First-principles data

| crystal | space group | functional | result |
|---|---|---|---|
| Ga2AuBaGe | I4mm, no. 107 | r²SCAN | minimum gold–gallium bond distance d_min 2.62 Å; minimum gold–germanium bond distance d_min 2.66 Å; minimum barium–germanium bond distance d_min 3.45 Å |
| Zn2PdRh2NiMg2 | P-4m2, no. 115 | r²SCAN | minimum nickel–zinc bond distance d_min 2.58 Å; minimum rhodium–zinc bond distance d_min 2.58 Å; minimum magnesium–nickel bond distance d_min 2.60 Å; minimum magnesium–rhodium bond distance d_min 2.60 Å; minimum magnesium–palladium bond distance d_min 2.63 Å |
| LiSbP2O7 | P2_1, no. 4 | r²SCAN | minimum phosphorus–oxygen bond distance d_min 1.49 Å; minimum lithium–oxygen bond distance d_min 1.86 Å; minimum antimony–oxygen bond distance d_min 2.03 Å |
| Mg2Pt3Ge | P63/mmc | r²SCAN | minimum platinum–germanium bond distance d_min 2.53 Å; minimum magnesium–platinum bond distance d_min 2.88 Å |
| WTl2Cl8 | C2/m, no. 12 | r2SCAN+rVV10 | minimum tungsten–chlorine bond distance d_min 2.29 Å; minimum thallium–chlorine bond distance d_min 2.82 Å |
| CeTbAgS4 | Imma | r2SCAN+rVV10 | minimum silver–sulfur bond distance d_min 2.57 Å; minimum cerium–sulfur bond distance d_min 2.71 Å; minimum terbium–sulfur bond distance d_min 2.74 Å |
| Y5IrIn2 | Pnma | r²SCAN | minimum yttrium–iridium bond distance d_min 2.80 Å; minimum yttrium–indium bond distance d_min 3.15 Å |
| Sn2Sr8Si | C2/m, no. 12 | r²SCAN | minimum strontium–silicon bond distance d_min 3.27 Å; minimum strontium–tin bond distance d_min 3.43 Å |
| BaPt5Au7 | Imm2 | r²SCAN | first-neighbor distance r(Pt–Pt) 2.70 Å; minimum platinum–gold bond distance d_min 2.73 Å; minimum barium–gold bond distance d_min 3.18 Å |
| Sn3Ag4MgSr2 | P-4m2, no. 115 | r²SCAN | minimum silver–tin bond distance d_min 2.71 Å; minimum magnesium–silver bond distance d_min 2.79 Å; minimum strontium–tin bond distance d_min 3.51 Å |
| Rb2PbI2Br2 | I4/mmm | r2SCAN+rVV10 | minimum lead–bromine bond distance d_min 2.91 Å; minimum lead–iodine bond distance d_min 3.18 Å; minimum rubidium–iodine bond distance d_min 3.59 Å |
| GaAu11Y | C2/m, no. 12 | r²SCAN | minimum gold–gallium bond distance d_min 2.56 Å; first-neighbor distance r(Au–Au) 2.72 Å; minimum yttrium–gold bond distance d_min 3.28 Å |
| CuCs3Br5 | Ibam, no. 72 | r2SCAN+rVV10 | minimum copper–bromine bond distance d_min 2.38 Å; minimum cesium–bromine bond distance d_min 3.48 Å |
| Eu2SrNa3Sb2As | Amm2, no. 38 | r2SCAN+rVV10 | minimum sodium–arsenic bond distance d_min 2.98 Å; minimum sodium–antimony bond distance d_min 3.12 Å; minimum europium–arsenic bond distance d_min 3.19 Å; minimum strontium–arsenic bond distance d_min 3.28 Å |
| Bi2InAc | P4/mmm, no. 123 | r2SCAN+rVV10 | minimum actinium–bismuth bond distance d_min 3.50 Å; minimum indium–bismuth bond distance d_min 3.50 Å |
| Na3Al(PO4)2 | C2/m | r²SCAN | minimum phosphorus–oxygen bond distance d_min 1.51 Å; minimum aluminum–oxygen bond distance d_min 1.87 Å; minimum sodium–oxygen bond distance d_min 2.25 Å |
| In7Cu3 | Im-3m, no. 229 | r²SCAN | minimum copper–indium bond distance d_min 2.75 Å |
| HfCrAl6 | P4/mmm | r²SCAN | first-neighbor distance r(Al–Al) 2.75 Å; minimum chromium–aluminum bond distance d_min 2.75 Å; minimum hafnium–aluminum bond distance d_min 2.82 Å |
| SrMg3Cu | P21/m | r²SCAN | minimum magnesium–copper bond distance d_min 2.73 Å; minimum strontium–copper bond distance d_min 3.10 Å |
| Ir5Hf4Ca | P4/mmm, no. 123 | r²SCAN | minimum hafnium–iridium bond distance d_min 2.70 Å; minimum calcium–iridium bond distance d_min 3.16 Å |
| LaPt2Cu | R-3m | r²SCAN | minimum platinum–copper bond distance d_min 2.58 Å; minimum lanthanum–platinum bond distance d_min 3.03 Å |
| OsSc3C4 | C2/m, no. 12 | r²SCAN | first-neighbor distance r(C–C) 1.44 Å; minimum osmium–carbon bond distance d_min 2.19 Å; minimum scandium–carbon bond distance d_min 2.34 Å |
| Pd4Ti2ZrSb4 | I-42m, no. 121 | r²SCAN | minimum palladium–antimony bond distance d_min 2.63 Å; minimum titanium–palladium bond distance d_min 2.64 Å; minimum zirconium–palladium bond distance d_min 2.68 Å |
| Cu2CaSrAs2 | P-3m1, no. 164 | r²SCAN | minimum copper–arsenic bond distance d_min 2.43 Å; minimum calcium–copper bond distance d_min 3.10 Å; minimum strontium–arsenic bond distance d_min 3.24 Å |